mBJ gives SnLi₈GeO₈ (space group Amm2, orthorhombic) ([010]–[001] shear strain: +4.5%) a hole mass (harmonic mean over directions) of 2.019 m_e.